## Sn2BiTaO6 (space group R-3), in the Pb2BiTaO6 lattice
DFT (r2SCAN) results
average nearest-neighbor distance ⟨dNN⟩: 2.112 Å
mean bond length between the Sn site and its 6 nearest neighbours: 2.472 Å

## Co6Pd (space group C2/m), (001) plane strained biaxially by +2.4%, remaining dimensions unchanged
DFT (PBEsol) results
average nearest-neighbor distance ⟨dNN⟩: 2.431 Å
minimum first-shell distance around Pd: 2.561 Å
longest center-to-vertex distance in the Pd coordination polyhedron: 2.588 Å

## Ru4GeSi3 (space group P21), in the Co4GeSi3 lattice
DFT (PBE) results
average nearest-neighbor distance ⟨dNN⟩: 2.319 Å
mean bond length between the Ru site and its 13 nearest neighbours: 2.564 Å

## spinel Co3S4, [001] axis strained by +1.6%, remaining dimensions unchanged
DFT (PBE) results
average nearest-neighbor distance ⟨dNN⟩: 2.177 Å
minimum first-shell distance around Co: 2.142 Å
longest center-to-vertex distance in the Co coordination polyhedron: 2.274 Å

## Li2GeS3 (space group Cc), under +3.38% shear between [001] and [010]
DFT (PBE) results
average nearest-neighbor distance ⟨dNN⟩: 2.281 Å
minimum first-shell distance around S: 2.184 Å
longest center-to-vertex distance in the S coordination polyhedron: 2.630 Å

## Ni6GeSi5 (space group Pmm2), -3.6% biaxial strain in the (001) plane, other dimensions held
DFT (PBEsol) results
average nearest-neighbor distance ⟨dNN⟩: 2.316 Å
minimum first-shell distance around Si: 2.307 Å
longest center-to-vertex distance in the Si coordination polyhedron: 2.635 Å

## MnNiP (space group P-62m), (0001) plane strained biaxially by +1.6%, remaining dimensions unchanged
DFT (PBE) results
average nearest-neighbor distance ⟨dNN⟩: 2.287 Å
minimum first-shell distance around Mn: 2.363 Å
longest center-to-vertex distance in the Mn coordination polyhedron: 2.704 Å

## Fe2CoPt (space group Pmmm), in the Fe2CoNi lattice
DFT (PBEsol) results
average nearest-neighbor distance ⟨dNN⟩: 2.362 Å
mean bond length between the Pt site and its 12 nearest neighbours: 2.519 Å

## hexagonal BaTiS3 (space group P63/mmc), +1% uniaxial strain along [1-100], other dimensions held
DFT (PBE) results
average nearest-neighbor distance ⟨dNN⟩: 2.631 Å
minimum first-shell distance around S: 2.436 Å
longest center-to-vertex distance in the S coordination polyhedron: 2.440 Å

## Pb2Ge3C5 (space group C2), on the lattice of Pb2Si3C5
DFT (PBE) results
average nearest-neighbor distance ⟨dNN⟩: 1.995 Å
mean bond length between the Ge site and its 4 nearest neighbours: 1.952 Å

## LiZnPS4 (space group I-4), (001) plane strained biaxially by -4.5%, remaining dimensions unchanged
DFT (PBEsol) results
average nearest-neighbor distance ⟨dNN⟩: 2.116 Å
minimum first-shell distance around P: 2.042 Å
longest center-to-vertex distance in the P coordination polyhedron: 2.042 Å

## Ta3Hf2C5 (space group I4/mmm), on the lattice of Ta3Ti2C5
DFT (r2SCAN) results
average nearest-neighbor distance ⟨dNN⟩: 2.183 Å
mean bond length between the Hf site and its 6 nearest neighbours: 2.224 Å

## GaP, (110) plane strained biaxially by +2%, remaining dimensions unchanged
DFT (PBEsol) results
average nearest-neighbor distance ⟨dNN⟩: 2.377 Å
minimum first-shell distance around Ga: 2.377 Å
longest center-to-vertex distance in the Ga coordination polyhedron: 2.393 Å

## AlFeP2S6, isolated sheet, uniaxially strained by +1.2% along a shortest lattice vector
DFT (PBEsol) results
average nearest-neighbor distance ⟨dNN⟩: 2.144 Å
geometric thickness (center to center of the outermost atoms): 3.008 Å
minimum first-shell distance around Fe: 2.449 Å
longest center-to-vertex distance in the Fe coordination polyhedron: 2.470 Å
in-plane transverse strain: -0.372 %

## TaNbAsP (space group Pmm2), [010] axis strained by +1.6%, remaining dimensions unchanged
DFT (PBEsol) results
average nearest-neighbor distance ⟨dNN⟩: 2.551 Å
minimum first-shell distance around P: 2.519 Å
longest center-to-vertex distance in the P coordination polyhedron: 2.565 Å

## HfSTe, isolated sheet, isotropic in-plane strain of +1%
DFT (PBEsol) results
average nearest-neighbor distance ⟨dNN⟩: 2.646 Å
geometric thickness (center to center of the outermost atoms): 3.177 Å
minimum first-shell distance around S: 2.528 Å
longest center-to-vertex distance in the S coordination polyhedron: 2.528 Å

## MgMnO2 (space group C2/m), in the CdMnO2 lattice
DFT (PBE) results
average nearest-neighbor distance ⟨dNN⟩: 2.285 Å
mean bond length between the Mg site and its 6 nearest neighbours: 2.273 Å

## Au4AgIn2Sn (space group Pmm2), -2.25% uniaxial strain along [100], other dimensions held
DFT (r2SCAN) results
average nearest-neighbor distance ⟨dNN⟩: 2.796 Å
minimum first-shell distance around Ag: 2.831 Å
longest center-to-vertex distance in the Ag coordination polyhedron: 3.020 Å

## cubic antiperovskite Ni3ZnN, in the Mn3ZnN lattice
DFT (PBE) results
average nearest-neighbor distance ⟨dNN⟩: 2.048 Å
mean bond length between the Ni site and its 2 nearest neighbours: 1.892 Å

## AlGa2N3 (space group P-3m1), in the AlSc2N3 lattice
DFT (PBE) results
average nearest-neighbor distance ⟨dNN⟩: 2.177 Å
mean bond length between the Ga site and its 6 nearest neighbours: 2.212 Å

## Ti3GeO8 (space group Cm), (100) plane strained biaxially by +3%, remaining dimensions unchanged
DFT (PBEsol) results
average nearest-neighbor distance ⟨dNN⟩: 1.942 Å
minimum first-shell distance around Ti: 1.941 Å
longest center-to-vertex distance in the Ti coordination polyhedron: 2.019 Å

## GaSn (space group Imm2), (001) plane strained biaxially by +2%, remaining dimensions unchanged
DFT (PBE) results
average nearest-neighbor distance ⟨dNN⟩: 2.885 Å
minimum first-shell distance around Ga: 2.783 Å
longest center-to-vertex distance in the Ga coordination polyhedron: 3.338 Å

## TaW (space group Cmmm), [010] axis strained by -4.5%, remaining dimensions unchanged
DFT (r2SCAN) results
average nearest-neighbor distance ⟨dNN⟩: 2.732 Å
minimum first-shell distance around W: 2.732 Å
longest center-to-vertex distance in the W coordination polyhedron: 2.779 Å

## rock salt ZnO (space group Fm-3m)
PBE+D3(BJ) results
remark: doubtful
average nearest-neighbor distance ⟨dNN⟩: 2.147 Å
mean bond length between the Zn site and its 2 nearest neighbours: 2.147 Å

## Nb7Ni6 μ phase, (0001) plane strained biaxially by +3%, remaining dimensions unchanged
DFT (PBE) results
average nearest-neighbor distance ⟨dNN⟩: 2.605 Å
minimum first-shell distance around Nb: 2.586 Å
longest center-to-vertex distance in the Nb coordination polyhedron: 3.235 Å

## In3Ga5Se6S2 (space group P3m1), (0001) plane strained biaxially by +2%, remaining dimensions unchanged
r2SCAN+D3(BJ) results
average nearest-neighbor distance ⟨dNN⟩: 2.511 Å
minimum first-shell distance around In: 2.524 Å
longest center-to-vertex distance in the In coordination polyhedron: 2.790 Å

## α-NiS (space group P63/mmc), on the lattice of NiAs
DFT (PBE) results
average nearest-neighbor distance ⟨dNN⟩: 2.456 Å
mean bond length between the S site and its 6 nearest neighbours: 2.456 Å

## InGa2ScN4 (space group P3m1), [0001] axis strained by +1%, remaining dimensions unchanged
DFT (PBEsol) results
average nearest-neighbor distance ⟨dNN⟩: 2.006 Å
minimum first-shell distance around Ga: 1.945 Å
longest center-to-vertex distance in the Ga coordination polyhedron: 2.023 Å

## HfTi6C2N5 (space group R3m), (0001) plane strained biaxially by -3.6%, remaining dimensions unchanged
DFT (PBEsol) results
average nearest-neighbor distance ⟨dNN⟩: 2.073 Å
minimum first-shell distance around Hf: 2.160 Å
longest center-to-vertex distance in the Hf coordination polyhedron: 2.170 Å

## Mn6AuAlC2 (space group P4/mmm), in the Mn6CuAlC2 lattice
DFT (PBEsol) results
average nearest-neighbor distance ⟨dNN⟩: 2.032 Å
mean bond length between the Au site and its 12 nearest neighbours: 2.724 Å

## CuH4CoO4 (space group P-1), [100] axis strained by +1.6%, remaining dimensions unchanged
rVV10 results
average nearest-neighbor distance ⟨dNN⟩: 1.188 Å
minimum first-shell distance around Cu: 1.999 Å
longest center-to-vertex distance in the Cu coordination polyhedron: 2.029 Å

## 2H-WSSe, under +5.4% shear between [0001] and [11-20]
PBE+D3(BJ) results
average nearest-neighbor distance ⟨dNN⟩: 2.448 Å
minimum first-shell distance around Se: 2.527 Å
longest center-to-vertex distance in the Se coordination polyhedron: 2.533 Å